First-principles data

MgBe₈C₃N₂ (space group No. 164)
functional: DFT-r2SCAN
magnetic moment per atom: 0.0 μB per atom

FeAlB (space group No. 141)
functional: DFT-r2SCAN
maximum local magnetic moment: 1.57 μB
net magnetization: 0.58 T
Fermi-level spin polarization magnitude: 22 %
energy of the lowest non-ferromagnetic order relative to the ferromagnetic state: 45 meV per magnetic atom